Computed values

Task: estimate the DFT-HSE06 result for ordered Ba<sub>0.5</sub>Ca<sub>0.5</sub>MoO<sub>4</sub> in I-4, #82.
Answer: formation energy referenced to the I41/a phases of BaMoO<sub>4</sub> and CaMoO<sub>4</sub> 31.34 meV/atom